DFT results

ruarsite (RuAsS) in P21/c, neutral S vacancy, S-rich / r2SCAN+rVV10 / formation energy 4.54 eV
CaCuN in P4₂/mmc, neutral v(N) defect, in the nitrogen-rich limit / DFT-r2SCAN / formation energy 2.68 eV
LaCu2O4 in C2/c, neutral O vacancy, O-rich / DFT-r2SCAN / formation energy 2.46 eV
La₂FeN₃ in Immm, neutral v(N) defect, in the nitrogen-rich limit / r2SCAN+rVV10 / formation energy 0.99 eV
ThHf₃N₅ in Cmcm, neutral v(N) defect, in the nitrogen-rich limit / DFT-r2SCAN / formation energy 4.30 eV
YTaN2 in Pnma, neutral N vacancy, N-rich / DFT-r2SCAN / formation energy 3.45 eV
Tl₂CdTe₂ in P2₁/c, neutral v(Te) defect, in the tellurium-rich limit / r2SCAN+rVV10 / formation energy 1.93 eV
CaPdO2 in C2/m, neutral O vacancy, O-rich / DFT-r2SCAN / formation energy 3.56 eV